Relaxed structures from a DFT study of the L10 TiAl(101) / 7.2 F atoms per nm² / L10 TiAl(101) junction

They can include metastable forms and reference structures, such as a clean host or a free molecule. Learned potentials proposed many of the starting structures, and made any amorphous part.

The stack (Al54F5Ti54), relaxed in r2SCAN under constraints:
113
Lattice="7.4861 0 0 -3.0761 9.2798 0 0 0 37" pbc="T T F"
Ti 4.132 0.443 6.5
Al 6.819 1.371 6.5
Ti 2.02 2.299 6.5
Al 4.707 3.227 6.5
Ti -0.093 4.155 6.5
Al 2.594 5.083 6.5
Ti 5.281 6.011 6.5
Al 0.482 6.939 6.5
Ti 3.169 7.867 6.5
Al -1.631 8.795 6.5
Al 5.763 0.169 8.812
Ti 0.964 1.097 8.812
Al 3.65 2.025 8.812
Ti 6.337 2.953 8.812
Al 1.538 3.881 8.812
Ti 4.225 4.809 8.812
Al -0.574 5.737 8.812
Ti 2.112 6.665 8.812
Al 4.799 7.593 8.812
Ti 0 8.521 8.812
Al 2.589 0.828 11.114
Ti 5.282 1.75 11.125
Al 0.484 2.681 11.128
Ti 3.167 3.602 11.121
Al 5.86 4.543 11.136
Ti 1.064 5.461 11.121
Al 3.756 6.386 11.133
Ti -1.043 7.33 11.136
Al 1.64 8.24 11.111
Ti 4.312 9.169 11.112
Ti 4.216 0.533 13.372
Al 6.91 1.488 13.439
Ti 2.133 2.426 13.441
Al 4.82 3.333 13.445
Al 2.702 5.191 13.438
Al 0.595 7.035 13.441
Ti 3.283 7.993 13.424
Al -1.537 8.911 13.43
Ti 0.019 4.264 13.456
Ti 5.401 6.136 13.493
Al 5.871 0.303 15.687
Ti 1.024 1.164 15.71
Al 3.789 2.134 15.67
Ti 2.219 6.726 15.739
Ti 0.077 8.6 15.713
Ti -1.016 3.101 15.817
Al 1.644 3.95 15.785
Ti 4.281 4.869 15.75
Al -0.487 5.821 15.788
Al 4.868 7.678 15.793
F 1.401 1.151 17.744
F 0.146 8.699 17.717
F 2.025 7.101 17.774
Ti 5.323 1.8 18.113
Al 5.932 4.57 18.142
Ti 1.104 5.35 18.098
Al 3.853 6.377 18.108
Al -0.99 7.355 18.073
Ti 4.259 9.16 18.13
Al 0.421 2.744 18.173
Ti 3.328 3.705 18.175
F 3.363 1.626 18.94
F 2.279 9.118 18.977
Ti -1.987 6.315 20.364
Al -0.407 1.654 20.541
Al 5.011 3.523 20.523
Ti 0.176 4.384 20.527
Al 2.827 5.317 20.462
Ti 4.384 0.767 20.622
Ti 2.319 2.596 20.593
Al 0.64 7.098 20.61
Ti 3.362 8.134 20.584
Al -1.51 8.999 20.598
Al 6.017 0.441 22.836
Ti 1.236 1.371 22.849
Al 3.916 2.309 22.845
Al 1.785 4.155 22.831
Ti 4.458 5.09 22.79
Al -0.362 6.001 22.811
Ti 2.333 6.925 22.825
Al -2.453 7.851 22.818
Ti 0.247 8.794 22.807
Ti -0.891 3.226 22.852
Al 2.856 1.101 25.144
Al 0.741 2.956 25.149
Ti 3.426 3.885 25.139
Al -1.387 4.816 25.139
Ti 1.302 5.735 25.136
Al 3.993 6.666 25.135
Ti -0.804 7.605 25.127
Al 1.884 8.523 25.14
Ti 0.167 0.181 25.151
Ti 5.543 2.03 25.157
Ti 4.483 0.828 27.452
Al -0.317 1.756 27.452
Ti 2.37 2.684 27.452
Al 5.057 3.612 27.452
Ti 0.258 4.54 27.452
Al 2.945 5.468 27.452
Ti -1.855 6.396 27.452
Al 0.832 7.324 27.452
Ti 3.519 8.252 27.452
Al -1.28 9.18 27.452
Al 6.113 0.554 29.764
Ti 1.314 1.482 29.764
Al 4.001 2.41 29.764
Ti -0.798 3.338 29.764
Al 1.888 4.266 29.764
Ti 4.575 5.194 29.764
Al -0.224 6.122 29.764
Ti 2.463 7.05 29.764
Al -2.336 7.978 29.764
Ti 0.35 8.906 29.764

The stack (Al49F5Ti49), relaxed in r2SCAN under constraints:
103
Lattice="7.4861 0 0 -3.0761 9.2798 0 0 0 37" pbc="T T F"
Ti 4.132 0.443 6.5
Al 6.819 1.371 6.5
Ti 2.02 2.299 6.5
Al 4.707 3.227 6.5
Ti -0.093 4.155 6.5
Al 2.594 5.083 6.5
Ti 5.281 6.011 6.5
Al 0.482 6.939 6.5
Ti 3.169 7.867 6.5
Al -1.631 8.795 6.5
Al 5.763 0.169 8.812
Ti 0.964 1.097 8.812
Al 3.65 2.025 8.812
Ti 6.337 2.953 8.812
Al 1.538 3.881 8.812
Ti 4.225 4.809 8.812
Al -0.574 5.737 8.812
Ti 2.112 6.665 8.812
Al 4.799 7.593 8.812
Ti 0 8.521 8.812
Al 2.594 0.821 11.139
Ti 5.28 1.756 11.085
Al 0.483 2.66 11.098
Ti 3.14 3.609 11.121
Al 5.833 4.541 11.117
Ti 1.04 5.484 11.119
Al 3.751 6.397 11.144
Al 1.645 8.272 11.12
Ti 4.331 9.163 11.102
Ti -1.065 7.303 11.18
Ti -0.018 4.182 13.287
Al 6.867 1.459 13.378
Ti 2.068 2.422 13.424
Al 4.76 3.318 13.374
Al 2.719 5.279 13.36
Al 0.687 7.17 13.385
Ti 3.314 8.017 13.443
Ti 4.211 0.629 13.463
Ti 5.382 6.055 13.491
Al -1.526 8.941 13.491
F -0.736 5.09 14.903
F 0.899 3.318 15.054
F 0.488 6.906 15.271
Ti 6.353 3.146 15.648
Al 4.146 4.806 15.606
Al 5.87 0.377 15.772
Ti 1.016 1.329 15.779
Al 3.761 2.188 15.778
Al -2.611 7.903 15.807
Ti 0.131 8.809 15.849
Ti 2.401 6.82 15.9
F 1.6 4.96 16.675
F -0.644 5.931 17.216
Ti 3.183 3.979 18.002
Ti 7.426 0.134 18.115
Al 2.627 1.172 18.11
Ti 5.33 2.023 18.096
Al 1.705 8.527 18.141
Al 3.837 6.692 18.237
Al 0.449 2.89 18.271
Al 5.865 4.76 18.276
Ti -0.967 7.709 18.26
Ti 1.127 5.858 18.366
Ti 4.22 0.833 20.44
Al -0.558 1.768 20.476
Ti 2.175 2.736 20.459
Al 4.835 3.618 20.472
Ti 0.055 4.551 20.536
Al 2.763 5.486 20.497
Ti -2.053 6.437 20.497
Al 0.603 7.366 20.542
Ti 3.267 8.265 20.491
Al -1.529 9.241 20.489
Al 5.887 0.591 22.794
Ti 1.098 1.534 22.794
Al 3.788 2.442 22.782
Ti -1.007 3.383 22.826
Al 1.686 4.294 22.808
Ti 4.361 5.224 22.799
Al -0.444 6.159 22.822
Ti 2.243 7.081 22.824
Al -2.559 8.023 22.801
Ti 0.127 8.946 22.804
Ti 0.04 0.319 25.113
Al 2.727 1.247 25.113
Ti 5.414 2.175 25.113
Al 0.614 3.103 25.113
Ti 3.301 4.031 25.113
Al -1.498 4.959 25.113
Ti 1.189 5.887 25.113
Al 3.876 6.815 25.113
Ti -0.924 7.743 25.113
Al 1.763 8.671 25.113
Al 1.671 0.045 27.425
Ti 4.357 0.973 27.425
Al -0.442 1.901 27.425
Ti 2.245 2.829 27.425
Al 4.932 3.757 27.425
Ti 0.133 4.685 27.425
Al 2.819 5.613 27.425
Ti -1.98 6.541 27.425
Al 0.707 7.469 27.425
Ti 3.394 8.397 27.425

The stack (Al49F5Ti49), relaxed in r2SCAN under constraints:
103
Lattice="7.4861 0 0 -3.0761 9.2798 0 0 0 37" pbc="T T F"
Ti 4.132 0.443 6.5
Al 6.819 1.371 6.5
Ti 2.02 2.299 6.5
Al 4.707 3.227 6.5
Ti -0.093 4.155 6.5
Al 2.594 5.083 6.5
Ti 5.281 6.011 6.5
Al 0.482 6.939 6.5
Ti 3.169 7.867 6.5
Al -1.631 8.795 6.5
Al 5.763 0.169 8.812
Ti 0.964 1.097 8.812
Al 3.65 2.025 8.812
Ti 6.337 2.953 8.812
Al 1.538 3.881 8.812
Ti 4.225 4.809 8.812
Al -0.574 5.737 8.812
Ti 2.112 6.665 8.812
Al 4.799 7.593 8.812
Ti 0 8.521 8.812
Ti 5.293 1.76 11.13
Al 0.504 2.656 11.118
Al 5.853 4.535 11.107
Ti 1.05 5.469 11.092
Al 3.725 6.402 11.117
Ti -1.087 7.307 11.104
Al 1.625 8.275 11.127
Ti 4.317 9.161 11.109
Al 2.6 0.827 11.16
Ti 3.184 3.62 11.169
Ti -0.02 4.194 13.292
Al 6.925 1.417 13.42
Al 2.723 5.269 13.374
Ti 5.326 6.104 13.357
Al 0.614 7.114 13.364
Ti 4.239 0.621 13.525
Ti 2.101 2.449 13.475
Al 4.833 3.345 13.465
Ti 3.242 7.977 13.451
Al -1.512 8.95 13.481
F -0.37 5.876 14.402
F 0.885 3.42 15.074
Al 4.301 4.805 15.737
Al 5.951 0.288 15.81
Ti 6.423 2.945 15.763
Al -2.518 7.871 15.784
Ti 1.167 1.34 15.864
Al 3.827 2.181 15.869
Ti 2.534 6.788 15.899
Ti 0.206 8.812 15.922
F -0.857 7.129 16.312
F -1.313 4.86 16.435
F 1.084 5.547 16.358
Al 2.76 0.972 18.214
Ti 5.462 1.789 18.182
Ti 3.363 3.71 18.228
Al 3.958 6.483 18.204
Al 1.846 8.35 18.187
Ti -2.982 9.237 18.168
Al 0.654 2.758 18.271
Al -1.459 4.524 18.303
Ti 1.328 5.626 18.273
Ti -0.813 7.546 18.315
Ti 4.384 0.612 20.515
Al -0.387 1.562 20.516
Al 4.994 3.393 20.542
Ti 0.198 4.349 20.546
Al 2.887 5.274 20.541
Ti -1.933 6.175 20.456
Ti 3.434 8.047 20.516
Ti 2.315 2.505 20.563
Al 0.759 7.139 20.565
Al -1.37 9.005 20.553
Al 6.056 0.369 22.835
Al 3.951 2.226 22.845
Ti 4.513 5.006 22.838
Al -0.293 5.943 22.843
Al -2.395 7.79 22.834
Ti 1.26 1.3 22.851
Ti -0.846 3.16 22.854
Al 1.83 4.085 22.854
Ti 2.395 6.865 22.854
Ti 0.301 8.739 22.868
Ti 0.203 0.101 25.157
Al 2.89 1.029 25.157
Ti 5.577 1.957 25.157
Al 0.778 2.885 25.157
Ti 3.465 3.813 25.157
Al -1.335 4.74 25.157
Ti 1.352 5.668 25.157
Al 4.039 6.596 25.157
Ti -0.76 7.524 25.157
Al 1.927 8.452 25.157
Ti 4.521 0.754 27.469
Al -0.278 1.682 27.469
Ti 2.408 2.61 27.469
Al 5.095 3.538 27.469
Ti 0.296 4.466 27.469
Al 2.983 5.394 27.469
Ti -1.816 6.322 27.469
Al 0.87 7.25 27.469
Ti 3.557 8.178 27.469
Al -1.242 9.106 27.469

The stack (Al54F5Ti54), relaxed in r2SCAN under constraints:
113
Lattice="7.4861 0 0 -3.0761 9.2798 0 0 0 37" pbc="T T F"
Ti 4.132 0.443 6.5
Al 6.819 1.371 6.5
Ti 2.02 2.299 6.5
Al 4.707 3.227 6.5
Ti -0.093 4.155 6.5
Al 2.594 5.083 6.5
Ti 5.281 6.011 6.5
Al 0.482 6.939 6.5
Ti 3.169 7.867 6.5
Al -1.631 8.795 6.5
Al 5.763 0.169 8.812
Ti 0.964 1.097 8.812
Al 3.65 2.025 8.812
Ti 6.337 2.953 8.812
Al 1.538 3.881 8.812
Ti 4.225 4.809 8.812
Al -0.574 5.737 8.812
Ti 2.112 6.665 8.812
Al 4.799 7.593 8.812
Ti 0 8.521 8.812
Al 2.581 0.836 11.118
Ti 5.273 1.747 11.1
Al 0.478 2.688 11.144
Ti 3.168 3.596 11.132
Al 5.865 4.539 11.132
Ti 1.062 5.463 11.121
Al 3.749 6.387 11.125
Ti -1.054 7.328 11.101
Al 1.634 8.251 11.104
Ti 4.315 9.186 11.127
Ti 4.213 0.582 13.391
Al 2.721 5.171 13.437
Ti 5.411 6.147 13.436
Al 0.588 7.045 13.384
Ti 3.244 7.975 13.43
Al -1.571 8.926 13.429
Al 6.919 1.514 13.454
Ti 2.093 2.396 13.468
Al 4.826 3.364 13.45
Ti 0.048 4.299 13.487
Ti 0.066 8.556 15.56
Al 5.891 0.373 15.652
Al 3.82 2.243 15.656
Ti 2.16 6.704 15.665
Al 4.842 7.721 15.69
Ti 6.424 3.111 15.831
Al 1.641 3.961 15.817
Ti 4.33 4.999 15.813
Al -0.513 5.887 15.787
Ti 1.086 1.155 15.924
F 1.837 8.482 16.711
F 2.671 0.174 17.252
Ti -1.206 7.595 18.028
Ti 1.064 5.604 18.077
Al 3.806 6.512 18.12
Al 0.507 2.946 18.151
Ti 3.252 3.803 18.151
Al 5.888 4.757 18.157
Al 0.12 0.326 18.315
Ti 5.399 1.987 18.283
F 0.709 7.509 18.654
F 3.367 1.815 18.879
F 5.002 0.046 19.029
Al 2.722 5.474 20.433
Ti 3.301 8.367 20.436
Ti 2.207 2.72 20.512
Ti 0.065 4.511 20.47
Ti -2.116 6.403 20.491
Al 0.506 7.246 20.536
Ti 4.295 0.961 20.648
Al -0.489 1.82 20.554
Al 4.893 3.678 20.551
Al -1.525 9.138 20.563
Ti 2.251 7.106 22.729
Al 5.919 0.594 22.817
Ti 1.13 1.519 22.799
Al 3.791 2.469 22.842
Ti -1.013 3.374 22.847
Al 1.676 4.311 22.792
Ti 4.345 5.247 22.824
Al -0.455 6.14 22.808
Al -2.562 8.017 22.784
Ti 0.144 8.919 22.794
Ti 0.059 0.343 25.116
Al 2.745 1.256 25.122
Ti 5.435 2.192 25.147
Al 0.635 3.119 25.117
Ti 3.315 4.044 25.126
Al -1.487 4.977 25.125
Ti 1.203 5.904 25.102
Al 3.877 6.836 25.108
Ti -0.919 7.758 25.114
Al 1.779 8.68 25.107
Al 1.684 0.065 27.427
Ti 4.371 0.993 27.427
Al -0.429 1.921 27.427
Ti 2.258 2.849 27.427
Al 4.945 3.777 27.427
Ti 0.146 4.705 27.427
Al 2.832 5.633 27.427
Ti -1.967 6.561 27.427
Al 0.72 7.489 27.427
Ti 3.407 8.417 27.427
Al 6.001 0.719 29.739
Ti 1.202 1.647 29.739
Al 3.889 2.575 29.739
Ti -0.911 3.503 29.739
Al 1.776 4.431 29.739
Ti 4.463 5.359 29.739
Al -0.336 6.287 29.739
Ti 2.351 7.215 29.739
Al -2.449 8.142 29.739
Ti 0.238 9.07 29.739

The stack (Al53F5Ti53), relaxed in r2SCAN under constraints:
111
Lattice="7.4861 0 0 -3.0761 9.2798 0 0 0 37" pbc="T T F"
Ti 4.132 0.443 6.5
Al 6.819 1.371 6.5
Ti 2.02 2.299 6.5
Al 4.707 3.227 6.5
Ti -0.093 4.155 6.5
Al 2.594 5.083 6.5
Ti 5.281 6.011 6.5
Al 0.482 6.939 6.5
Ti 3.169 7.867 6.5
Al -1.631 8.795 6.5
Al 5.763 0.169 8.812
Ti 0.964 1.097 8.812
Al 3.65 2.025 8.812
Ti 6.337 2.953 8.812
Al 1.538 3.881 8.812
Ti 4.225 4.809 8.812
Al -0.574 5.737 8.812
Ti 2.112 6.665 8.812
Al 4.799 7.593 8.812
Ti 0 8.521 8.812
Al 2.605 0.811 11.102
Ti 5.273 1.751 11.125
Al 0.473 2.683 11.108
Ti 3.163 3.597 11.101
Al 5.846 4.542 11.136
Ti 1.054 5.446 11.11
Al 3.749 6.394 11.137
Ti -1.05 7.308 11.139
Al 1.641 8.238 11.125
Ti 4.322 9.184 11.138
Ti 2.113 2.387 13.347
Ti 4.251 0.552 13.411
Ti -0.005 4.268 13.434
Al 2.703 5.181 13.444
Al 0.603 7.047 13.428
Al -1.498 8.916 13.424
Al 6.919 1.492 13.451
Al 4.788 3.341 13.463
Ti 5.377 6.128 13.527
Ti 3.3 8.001 13.462
Al 1.658 3.966 15.603
Al -2.465 7.813 15.649
Ti 1.085 1.215 15.749
Al 3.74 2.134 15.678
Ti 6.444 3.093 15.698
Al -0.431 5.875 15.717
Ti 2.24 6.762 15.702
Al 5.891 0.305 15.783
Ti 4.257 4.878 15.816
Ti 0.166 8.571 15.774
F -1.453 4.737 16.965
F 3.679 6.321 17.226
Ti 4.31 0.664 18.121
Al -0.387 1.565 18.091
Ti 2.172 2.656 18.076
Al 0.516 7.201 18.134
Al -1.44 9.063 18.112
Ti 3.382 8.148 18.163
F 5.483 2.474 18.436
F 1.352 5.605 18.409
F 3.493 4.063 18.543
Ti 0.04 0.175 20.424
Al 2.714 1.073 20.4
Al 0.625 2.918 20.42
Ti 1.197 5.68 20.43
Al 1.763 8.46 20.44
Ti 5.386 1.94 20.478
Ti 3.28 3.82 20.475
Al -1.437 4.882 20.527
Ti -0.925 7.593 20.497
Al 3.909 6.696 20.561
Ti -1.002 3.206 22.729
Al 5.909 0.416 22.768
Ti 1.124 1.365 22.753
Al 3.798 2.284 22.775
Al 1.676 4.13 22.767
Ti 4.378 5.085 22.781
Al -0.439 6 22.783
Ti 2.229 6.911 22.823
Al -2.551 7.856 22.784
Ti 0.157 8.807 22.757
Ti 4.257 0.682 25.087
Al -0.537 1.619 25.073
Ti 2.154 2.541 25.087
Al 4.844 3.468 25.078
Ti 0.044 4.404 25.072
Al 2.726 5.321 25.09
Ti 5.398 6.246 25.104
Al 0.601 7.188 25.09
Ti 3.289 8.11 25.089
Al -1.503 9.041 25.081
Ti 7.423 0.024 27.394
Al 2.623 0.952 27.394
Ti 5.31 1.88 27.394
Al 0.511 2.808 27.394
Ti 3.198 3.736 27.394
Al 5.885 4.664 27.394
Ti 1.085 5.592 27.394
Al 3.772 6.52 27.394
Ti -1.027 7.448 27.394
Al 1.66 8.376 27.394
Al 5.792 0.298 29.706
Ti 0.993 1.226 29.706
Al 3.68 2.154 29.706
Ti 6.367 3.082 29.706
Al 1.567 4.01 29.706
Ti 4.254 4.938 29.706
Al -0.545 5.866 29.706
Ti 2.142 6.794 29.706
Al 4.828 7.722 29.706
Ti 0.029 8.65 29.706

The stack (Al54F5Ti54, net moment 1.2 μB), relaxed in r2SCAN under constraints:
113
Lattice="7.4861 0 0 -3.0761 9.2798 0 0 0 37" pbc="T T F"
Ti 4.132 0.443 6.5
Al 6.819 1.371 6.5
Ti 2.02 2.299 6.5
Al 4.707 3.227 6.5
Ti -0.093 4.155 6.5
Al 2.594 5.083 6.5
Ti 5.281 6.011 6.5
Al 0.482 6.939 6.5
Ti 3.169 7.867 6.5
Al -1.631 8.795 6.5
Al 5.763 0.169 8.812
Ti 0.964 1.097 8.812
Al 3.65 2.025 8.812
Ti 6.337 2.953 8.812
Al 1.538 3.881 8.812
Ti 4.225 4.809 8.812
Al -0.574 5.737 8.812
Ti 2.112 6.665 8.812
Al 4.799 7.593 8.812
Ti 0 8.521 8.812
Al 2.606 0.81 11.122
Ti 5.271 1.73 11.138
Al 0.474 2.675 11.107
Ti 3.176 3.612 11.143
Al 5.857 4.524 11.135
Ti 1.058 5.469 11.109
Al 3.746 6.395 11.128
Ti -1.072 7.302 11.139
Al 1.617 8.255 11.135
Ti 4.33 9.191 11.106
Al 6.879 1.504 13.437
Ti 2.103 2.374 13.37
Al 4.817 3.334 13.438
Ti 0.07 4.237 13.432
Al 2.706 5.198 13.44
Ti 3.27 8.031 13.389
Ti 4.186 0.57 13.525
Ti 5.37 6.085 13.483
Al 0.581 7.05 13.469
Al -1.527 8.883 13.455
Ti 1.027 1.267 15.61
Al 4.863 7.703 15.639
Al 3.81 2.242 15.719
Al -0.407 5.806 15.694
Ti 2.33 6.762 15.721
Al 5.841 0.3 15.8
Ti 6.397 3.153 15.802
Al 1.661 4.023 15.784
Al 4.372 4.96 15.763
Ti 0.007 8.501 15.949
F 2.051 0.52 17.219
F 0.108 7.767 17.942
Ti -2.937 9.254 17.876
Al 0.602 3.077 18.14
Ti 3.342 3.93 18.074
Al -1.495 4.758 18.143
Al 3.801 6.547 18.092
Ti 5.692 1.923 18.241
Ti 1.085 5.849 18.158
Ti 1.97 8.44 18.178
F 4.058 0.797 18.733
F 2.25 2.305 18.686
F -1.8 8.401 19.447
Al 5.024 3.589 20.487
Ti 0.189 4.523 20.54
Al 2.923 5.479 20.472
Ti -1.832 6.341 20.469
Ti 3.524 8.225 20.509
Al -0.313 1.761 20.565
Ti 4.584 0.812 20.702
Ti 2.368 2.788 20.662
Al 0.931 7.272 20.714
Al -1.134 9.268 20.884
Ti 4.558 5.144 22.811
Al 6.143 0.519 22.929
Ti 1.293 1.485 22.91
Al 3.991 2.381 22.923
Ti -0.832 3.308 22.885
Al 1.864 4.276 22.905
Al -0.226 6.096 22.902
Al -2.31 7.94 22.912
Ti 2.514 7.023 22.955
Ti 0.39 8.846 22.977
Ti 0.264 0.253 25.22
Al 2.951 1.198 25.239
Ti 5.646 2.118 25.23
Al 0.831 3.052 25.228
Ti 3.528 3.977 25.216
Al -1.276 4.898 25.209
Ti 1.425 5.837 25.233
Al 4.129 6.742 25.229
Ti -0.678 7.687 25.254
Al 2.011 8.614 25.255
Ti 4.587 0.91 27.547
Al -0.213 1.838 27.547
Ti 2.474 2.766 27.547
Al 5.161 3.694 27.547
Ti 0.362 4.622 27.547
Al 3.049 5.55 27.547
Ti -1.751 6.478 27.547
Al 0.936 7.406 27.547
Ti 3.623 8.334 27.547
Al -1.176 9.262 27.547
Al 6.217 0.636 29.859
Ti 1.418 1.564 29.859
Al 4.105 2.492 29.859
Ti -0.694 3.42 29.859
Al 1.992 4.348 29.859
Ti 4.679 5.276 29.859
Al -0.12 6.204 29.859
Ti 2.567 7.132 29.859
Al -2.232 8.06 29.859
Ti 0.454 8.988 29.859

The stack (Al49F5Ti49, net moment 0.1 μB), relaxed in r2SCAN under constraints:
103
Lattice="7.4861 0 0 -3.0761 9.2798 0 0 0 37" pbc="T T F"
Ti 4.132 0.443 6.5
Al 6.819 1.371 6.5
Ti 2.02 2.299 6.5
Al 4.707 3.227 6.5
Ti -0.093 4.155 6.5
Al 2.594 5.083 6.5
Ti 5.281 6.011 6.5
Al 0.482 6.939 6.5
Ti 3.169 7.867 6.5
Al -1.631 8.795 6.5
Al 5.763 0.169 8.812
Ti 0.964 1.097 8.812
Al 3.65 2.025 8.812
Ti 6.337 2.953 8.812
Al 1.538 3.881 8.812
Ti 4.225 4.809 8.812
Al -0.574 5.737 8.812
Ti 2.112 6.665 8.812
Al 4.799 7.593 8.812
Ti 0 8.521 8.812
Ti 5.288 1.761 11.132
Al 0.503 2.649 11.116
Al 5.844 4.526 11.105
Ti 1.046 5.46 11.097
Al 3.717 6.39 11.114
Ti -1.089 7.301 11.108
Al 1.618 8.271 11.128
Ti 4.309 9.152 11.11
Al 2.598 0.826 11.159
Ti 3.176 3.613 11.177
Ti -0.021 4.188 13.287
Ti 5.326 6.104 13.35
Al 6.925 1.415 13.423
Al 2.723 5.266 13.376
Al 0.615 7.11 13.371
Ti 3.237 7.975 13.447
Ti 4.239 0.618 13.523
Ti 2.102 2.443 13.479
Al 4.835 3.342 13.461
Al -1.514 8.945 13.482
F -0.371 5.864 14.4
F 0.88 3.42 15.072
Al 4.305 4.801 15.723
Al 5.95 0.274 15.809
Ti 6.423 2.934 15.765
Al -2.517 7.858 15.777
Ti 1.157 1.333 15.861
Al 3.823 2.178 15.87
Ti 2.538 6.777 15.901
Ti 0.204 8.8 15.897
F -0.858 7.118 16.313
F -1.324 4.853 16.431
F 1.086 5.54 16.359
Al 2.757 0.961 18.203
Ti 5.462 1.786 18.184
Ti 3.365 3.699 18.22
Al 3.957 6.479 18.211
Al 1.84 8.344 18.186
Ti -2.992 9.231 18.162
Al 0.647 2.749 18.268
Al -1.455 4.526 18.306
Ti 1.317 5.612 18.281
Ti -0.821 7.535 18.316
Ti 4.381 0.618 20.505
Al -0.39 1.558 20.509
Al 5.002 3.396 20.54
Ti 0.208 4.348 20.549
Al 2.897 5.278 20.54
Ti -1.923 6.179 20.459
Ti 3.433 8.043 20.515
Al -1.372 9.003 20.546
Ti 2.323 2.507 20.558
Al 0.76 7.145 20.561
Al 6.058 0.371 22.834
Ti 1.266 1.308 22.843
Al 3.959 2.231 22.848
Ti 4.517 5.014 22.833
Al -0.283 5.952 22.846
Al -2.391 7.801 22.835
Ti -0.836 3.165 22.855
Al 1.841 4.096 22.858
Ti 2.396 6.872 22.852
Ti 0.308 8.751 22.856
Ti 0.203 0.101 25.157
Al 2.89 1.029 25.157
Ti 5.577 1.957 25.157
Al 0.778 2.885 25.157
Ti 3.465 3.813 25.157
Al -1.335 4.74 25.157
Ti 1.352 5.668 25.157
Al 4.039 6.596 25.157
Ti -0.76 7.524 25.157
Al 1.927 8.452 25.157
Ti 4.521 0.754 27.469
Al -0.278 1.682 27.469
Ti 2.408 2.61 27.469
Al 5.095 3.538 27.469
Ti 0.296 4.466 27.469
Al 2.983 5.394 27.469
Ti -1.816 6.322 27.469
Al 0.87 7.25 27.469
Ti 3.557 8.178 27.469
Al -1.242 9.106 27.469

The stack (Al54F5Ti54, net moment 20.7 μB), relaxed in r2SCAN under constraints:
113
Lattice="7.4861 0 0 -3.0761 9.2798 0 0 0 37" pbc="T T F"
Ti 4.132 0.443 6.5
Al 6.819 1.371 6.5
Ti 2.02 2.299 6.5
Al 4.707 3.227 6.5
Ti -0.093 4.155 6.5
Al 2.594 5.083 6.5
Ti 5.281 6.011 6.5
Al 0.482 6.939 6.5
Ti 3.169 7.867 6.5
Al -1.631 8.795 6.5
Al 5.763 0.169 8.812
Ti 0.964 1.097 8.812
Al 3.65 2.025 8.812
Ti 6.337 2.953 8.812
Al 1.538 3.881 8.812
Ti 4.225 4.809 8.812
Al -0.574 5.737 8.812
Ti 2.112 6.665 8.812
Al 4.799 7.593 8.812
Ti 0 8.521 8.812
Al 2.577 0.815 11.101
Ti 5.302 1.768 11.145
Al 0.481 2.662 11.123
Ti 3.163 3.595 11.088
Al 5.856 4.545 11.128
Al 3.752 6.387 11.149
Ti -1.042 7.331 11.111
Al 1.647 8.225 11.123
Ti 4.3 9.144 11.121
Ti 1.054 5.44 11.169
Ti 4.207 0.525 13.353
Al 6.893 1.451 13.418
Ti 2.164 2.444 13.424
Al 4.805 3.333 13.432
Al 0.605 6.994 13.444
Al -1.552 8.898 13.405
Ti -0.035 4.192 13.465
Al 2.701 5.188 13.452
Ti -2.038 6.154 13.459
Ti 3.265 7.953 13.539
Al 3.751 2.148 15.633
Ti 0.144 8.612 15.634
Al 5.871 0.265 15.695
Ti 0.987 1.206 15.664
Al 1.664 4.014 15.683
Ti 4.346 4.862 15.749
Al 6.377 2.973 15.842
Al -0.479 5.842 15.768
Al -2.534 7.678 15.804
Al 2.222 6.745 15.888
F 1.307 1.316 17.643
F 0.193 8.856 17.63
Ti -0.081 4.228 18.043
Ti 6.838 1.344 18.213
Ti 4.788 3.285 18.2
Ti 2.697 5.187 18.209
Al 5.351 6.005 18.175
Ti 0.483 6.874 18.163
Al 3.271 7.825 18.238
Ti -1.647 8.728 18.427
F 5.3 0.099 18.711
F 3.552 1.878 18.697
F 1.693 3.502 18.662
Al 6.328 2.907 20.539
Ti -0.627 5.645 20.512
Al 4.194 4.735 20.592
Al 2.053 6.603 20.586
Ti 4.697 7.473 20.594
Ti 5.758 0.119 20.714
Al 0.892 0.984 20.75
Ti 3.621 1.965 20.652
Ti 1.496 3.869 20.654
Al -0.081 8.407 20.761
Al 5.248 1.682 22.949
Al 3.117 3.542 22.943
Ti 5.791 4.447 22.897
Al 0.99 5.398 22.925
Ti 3.674 6.292 22.915
Al -1.115 7.226 22.937
Ti 2.575 0.755 23.026
Ti 0.426 2.59 22.95
Ti 1.6 8.176 22.972
Al 4.292 9.072 22.967
Ti 4.762 3.264 25.25
Al 4.21 0.482 25.285
Ti 6.885 1.404 25.265
Al 2.084 2.352 25.28
Al -0.033 4.199 25.254
Ti 2.66 5.129 25.257
Al 5.341 6.038 25.25
Ti 0.553 6.976 25.258
Al 3.24 7.893 25.268
Ti -1.552 8.836 25.277
Ti 5.833 0.202 27.576
Al 1.033 1.13 27.576
Ti 3.72 2.058 27.576
Al 6.407 2.986 27.576
Ti 1.608 3.914 27.576
Al 4.295 4.842 27.576
Ti -0.505 5.77 27.576
Al 2.182 6.698 27.576
Ti 4.869 7.626 27.576
Al 0.07 8.554 27.576
Ti 2.664 0.856 29.888
Al 5.351 1.784 29.888
Ti 0.552 2.712 29.888
Al 3.238 3.64 29.888
Ti 5.925 4.568 29.888
Al 1.126 5.496 29.888
Ti 3.813 6.424 29.888
Al -0.986 7.352 29.888
Ti 1.7 8.28 29.888
Al 4.387 9.208 29.888
